First-principles data

At the rev-vdW-DF2 level, the band of the skeletal bend at C bonded to two C, N and two W (mixed with the symmetric W-C stretch of C bonded to two C, N and two W; the 3rd highest in wavenumber of 3 such; one mode per cell) at the reacting site after the step aniline → NHPh* + H* (aniline dissociates at a bond to H) on W(110) (clean) (simulation cell of 1.1 nm²) (remark: not checked against measurements; the product may have lower forms) shows an IR intensity per cell with the field normal to the surface of 0.1 km/mol.

At the RPBE//r2SCAN+rVV10 level, the etch step (*N)2(*NH)SiCl + HF(g) + NH3(g) → (*N)2SiClF + *NH2 + NH3(g) (HF breaking the Si-N back bond (to *NH), with NH3 as the proton's relay) on β-Si3N4(0001) with 6.0 Cl and 6.0 NH per nm² (1.50 nm² cell) (remark: r2SCAN+rVV10 missed its lab check on barriers; other bonds change too; the path runs on past a lower adduct; the saddle may be that of another motion) shows an activation energy, Ea, relative to an intermediate of 2.87 eV, a TS energy relative to isolated reactants of 2.00 eV, an activation barrier in the backward direction from an intermediate of 1.79 eV and a ΔE_overall (maximum of later-state minus earlier-state energy, incl. desorption) of 2.87 eV.

At the PBEsol on HSE06 geometries level, a gallium substitutional neighboring the chromium interstitial in silicon (charge +1, spin 2, about Cs symmetry, nucleus: Ga with 4 Si at 2.33 to 2.54 Å and 1 Cr at 2.46 Å, part of the defect, 2.46 Å from the atom with the most spin) (remark: the isotropic part lacks core polarization) shows a Fermi contact term for ⁶⁹Ga of -8.14 MHz and an anisotropic part (A∥ − a_iso)/2 of the ⁶⁹Ga hyperfine interaction of -4.44 MHz.

At the RPBE-D3//r2SCAN+rVV10 level, RuCp2 adsorbed on GaN(0001), with three Cl for every four top Ga atoms (molecular adsorption, coverage 0.95 nm⁻²) (remark: not checked against measurements; the gap nearly closes, so it's sensitive to the cell and method; the slab has an unscreened polarization field) shows an adsorption energy, negative when adsorption is favourable of -0.45 eV.

According to HSE06-D3(BJ)//r2SCAN+rVV10, the ligand transfer F* + HCl → Cl* + HF, which hands Cl to a top Y atom (originally bonded to 8 F) on (010)-oriented YF3 surface (cell area 1.66 nm²) (remark: r2SCAN+rVV10 missed its lab check on barriers; a lower path may exist) has a forward activation barrier starting from the adsorbed reactant of 0.49 eV, a transition state energy with respect to the separated reactants of 0.02 eV and an activation energy of the reverse reaction, measured from the adsorbed products of 0.37 eV.

At the HSE06 level, B on Si's site next to F on O's site in Si2N2O in Cmc21 (charge -1, spin 1/2, about C1 symmetry, nucleus: F with 1 Si at 1.69 Å, part of the defect, 1.69 Å from the atom with the most spin) (remark: this charge is never the stable one; in a test radical the isotropic part was over 25% off the all-electron value) shows a ¹⁹F isotropic hfc constant of 610 MHz and a ¹⁹F dipolar hyperfine coupling T (A∥ = A_iso + 2T) of 175 MHz.

At the HSE06 level, a zirconium substitutional in cubic diamond (carbon) (total magnetic moment 1 μB for q = +1 and 0 μB for q = 0) (remark: such values missed their lab check) shows an emission FWHM at 0 K for electron capture in charge state +1 of 0.27 eV.

At the PBEsol on HSE06 geometries level, Si on Hf's site next to a vacancy of O in HfSiO4 in I41/amd (charge -1, spin 1/2, about C1 symmetry, nucleus: O with 2 Si at 1.65 to 1.75 Å and 1 Hf at 2.35 Å, 1.75 Å from the atom with the most spin) shows an a_iso(¹⁷O) of -74.2 MHz, an anisotropic ¹⁷O hyperfine coupling constant b (A∥ = a + 2b) of -7.50 MHz, a quadrupolar coupling constant χ of oxygen-17 of -4.67 MHz and a net unpaired spin inside the atomic Voronoi polyhedron of 0.051 electrons.